{"formula": "Ba2PbAs2", "sg": "Cmc21", "case": "on the lattice of Ba2CdAs2", "xc": "revPBE", "density of states at the Fermi level [states/eV per atom]": 0.084}
{"formula": "ordered W0.5Mo0.5", "sg": "Cmmm", "case": "biaxially strained by -1% in the (100) plane", "xc": "vdW-DF-cx", "density of states at the Fermi level [states/eV per atom]": 0.535, "mean Fermi velocity [10⁵ m/s]": 8.231}
{"formula": "Si7C", "sg": "P3m1", "case": "-1.6% uniaxial strain along [11-20]", "xc": "r²SCAN", "density of states at the Fermi level [states/eV per atom]": 0.062}
{"formula": "CdCu3O4", "sg": "Pm", "case": "biaxially strained by +2.4% in the (001) plane", "xc": "GGA-PBEsol", "density of states at the Fermi level [states/eV per atom]": 0.656, "energy relative to the unstrained cell [meV/atom]": 5.269, "mean in-plane stress, positive in tension [GPa]": 2.908}
{"formula": "Ta2MoIn", "sg": "Fm-3m", "xc": "GGA-PBEsol", "density of states at the Fermi level [states/eV per atom]": 1.532, "mean Fermi velocity [10⁵ m/s]": 2.293}
{"formula": "WSeO6", "sg": "P4/mmm", "case": "under an applied pressure of 3 GPa", "xc": "GGA-PBE", "density of states at the Fermi level [states/eV per atom]": 0.555}
{"formula": "Ru3PtRh2", "sg": "P3m1", "case": "biaxially strained by -2% in the (0001) plane", "xc": "GGA-PBEsol", "density of states at the Fermi level [states/eV per atom]": 1.147}
{"formula": "TiSSe", "sg": "C2/m", "xc": "PBE+D3(BJ)", "density of states at the Fermi level [states/eV per atom]": 0.211, "shear modulus (Hill average) [GPa]": 32.18, "Young's modulus (Hill average) [GPa]": 77.35}
{"formula": "NiZnGa2", "sg": "P-3m1", "case": "at 2 GPa", "xc": "r²SCAN", "density of states at the Fermi level [states/eV per atom]": 0.465, "mean Fermi velocity [10⁵ m/s]": 8.565}
{"formula": "RuSi2", "sg": "Fm-3m", "xc": "GGA-PBEsol", "density of states at the Fermi level [states/eV per atom]": 0.853, "mean Fermi velocity [10⁵ m/s]": 5.142}
{"formula": "Ge2Ga2Te5", "sg": "P-3m1", "xc": "LDA", "density of states at the Fermi level [states/eV per atom]": 0.420}
{"formula": "NbMo", "sg": "Cmmm", "xc": "GGA-PBE", "density of states at the Fermi level [states/eV per atom]": 0.610, "mean Fermi velocity [10⁵ m/s]": 7.843, "shear modulus (Hill average) [GPa]": 73.83, "Young's modulus (Hill average) [GPa]": 198.7, "Poisson's ratio (Hill average)": 0.346, "longitudinal speed of sound in a polycrystal [km/s]": 5.796}
{"formula": "FePdAgIn", "sg": "F-43m", "case": "under an applied pressure of 8 GPa", "xc": "AM05", "density of states at the Fermi level [states/eV per atom]": 0.825, "mean Fermi velocity [10⁵ m/s]": 3.510, "spin polarisation near the Fermi level [%]": -62.73, "largest spin moment on one atom [μB]": 3.033}
{"formula": "Si2CGe", "sg": "R3m", "case": "uniaxial [0001] strain of -3%", "xc": "GGA-PBE", "density of states at the Fermi level [states/eV per atom]": 0.194, "mean Fermi velocity [10⁵ m/s]": 6.377, "energy relative to the unstrained cell [meV/atom]": 7.920, "uniaxial stress, positive in tension [GPa]": -5.811}
{"formula": "TaWAl", "sg": "P-6m2", "xc": "WC", "density of states at the Fermi level [states/eV per atom]": 0.620, "mean Fermi velocity [10⁵ m/s]": 4.922}
{"formula": "MoSiC2", "sg": "P-4m2", "xc": "WC", "density of states at the Fermi level [states/eV per atom]": 0.678, "mean Fermi velocity [10⁵ m/s]": 3.971}
{"formula": "PtNi3Al4", "sg": "P4/mmm", "case": "biaxially strained by +0.8% in the (001) plane", "xc": "GGA-PBE", "density of states at the Fermi level [states/eV per atom]": 0.418, "mean in-plane stress, positive in tension [GPa]": 0.613}
{"formula": "FeNbSe4", "sg": "Cm", "xc": "LDA", "density of states at the Fermi level [states/eV per atom]": 0.367}
{"formula": "FeBN2", "sg": "P-6m2", "xc": "r2SCAN+rVV10", "density of states at the Fermi level [states/eV per atom]": 0.387, "mean Fermi velocity [10⁵ m/s]": 3.474}
{"formula": "KLaRuO4", "sg": "I4mm", "case": "biaxially strained by +3% in the (001) plane", "xc": "r²SCAN", "density of states at the Fermi level [states/eV per atom]": 0.709, "energy relative to the unstrained cell [meV/atom]": 22.11, "mean in-plane stress, positive in tension [GPa]": 7.734}
{"formula": "theta-TaN", "sg": "P-6m2", "xc": "r2SCAN+rVV10", "density of states at the Fermi level [states/eV per atom]": 0.027}
{"formula": "CoTe2", "sg": "P63/mmc", "xc": "LDA (VWN)", "density of states at the Fermi level [states/eV per atom]": 0.718}
{"formula": "Ru3Rh2Al5", "sg": "P4/mmm", "xc": "vdW-DF-cx", "remark": "doubtful: the k-mesh, or the interpolation on it, may be too coarse", "density of states at the Fermi level [states/eV per atom]": 0.570}
{"formula": "In2AlTe2S2", "sg": "P3m1", "case": "under an applied pressure of 1.5 GPa", "xc": "optB88-vdW", "density of states at the Fermi level [states/eV per atom]": 0.431}